Simulation summary

1. orthorhombic NaHgAs (space group Pnma), (102) surface: r2SCAN γ_surf 0.4 J/m²
2. cubic aluminum phosphate (AlPO4) (space group Fd-3m), (310) surface: r2SCAN (remark: perhaps lowered by a distortion) γ_surf 1.1 J/m²
3. Ni3Pt4 (space group I4/mmm), (103) surface: r2SCAN γ_surf 2.1 J/m²
4. orthorhombic Ti2Mn2FeAl (space group Cmcm), (201) surface: r2SCAN γ_surf 2.0 J/m²
5. orthorhombic Na5BO4 (space group I222), (101) surface: r2SCAN γ_surf 0.6 J/m²
6. cubic NaCuMn3Se4 (space group P-43m), (211) surface: r2SCAN γ_surf 0.5 J/m²
7. orthorhombic Ni2FeSbO6 (space group Pna2_1), (010) surface: r2SCAN+U γ_surf 1.4 J/m²
8. cubic Co7Zn (space group Fm-3m), (110) surface: r2SCAN γ_surf 2.4 J/m²
9. tetragonal scheelite bismuth vanadate (space group I4_1/a), (114) surface: r2SCAN (remark: perhaps lowered by a distortion) γ_surf 0.5 J/m²
10. hexagonal Ti2GeN (space group P6_3/mmc), (10-10) surface: r2SCAN γ_surf 1.5 J/m²
11. monoclinic MnOs2O6 (space group C2/m), (111) surface: r2SCAN γ_surf 1.7 J/m²
12. trigonal Mg3Co2Ru (space group P-3m1), (11-22) surface: PBEsol γ_surf 1.0 J/m²
13. Zr2(CN2)N2 (space group Immm), (011) surface: r2SCAN γ_surf 0.8 J/m²
14. monoclinic Li5Mn2P3O6 (space group P2), (010) surface: r2SCAN γ_surf 0.3 J/m²
15. Mn5Co2Al (space group P4/mmm), (113) surface: r2SCAN γ_surf 2.1 J/m²
16. monoclinic CuPd2F6 (space group P2_1/c), (10-3) surface: r2SCAN+rVV10 γ_surf 0.7 J/m²